{"formula": "a-InGaZnO4", "case": "O atom (bonded to 2 Ga and 1 Zn; to 1 In, 1 Ga and 1 Zn without the defect; 3.45 Å from the defect) at interstitial H (charge -1; as a hydroxyl; nearest metals Ga at 2.4 Å, In at 2.5 Å, In at 2.7 Å, In at 2.9 Å and In at 3.1 Å)", "xc": "r²SCAN", "remark": "not checked against measurements; a learned potential made the glass; metals trap two of the electrons, and in HSE06 such forms are almost never as stable as charge +1; includes a lasting rearrangement of the glass; without the cell's charged background, about 0.2 eV higher per unit of positive charge; with the core hole its sign may differ", "initial-state O 1s binding-energy shift (relative to its element's mean in the defect-free film) [eV]": 0.55, "initial-state O 1s binding-energy shift (relative to the same atom without the defect) [eV]": 0.55}
{"formula": "amorphous indium-zinc oxide (1:3 In:Zn)", "case": "O atom (bonded to 1 In and 3 Zn; 3.80 Å from the defect) at an O vacancy (charge +2; the missing O was bonded to 3 In and 1 Zn; nearest metals In at 2.0 Å, In at 2.2 Å, In at 2.6 Å, Zn at 2.8 Å and Zn at 2.9 Å)", "xc": "r²SCAN", "remark": "not checked against measurements; a learned potential made the glass; includes a lasting rearrangement of the glass; without the cell's charged background, about 0.2 eV higher per unit of positive charge; with the core hole its sign may differ", "initial-state O 1s binding-energy shift (relative to its element's mean in the defect-free film) [eV]": 0.28, "initial-state O 1s binding-energy shift (relative to the same atom without the defect) [eV]": 0.09}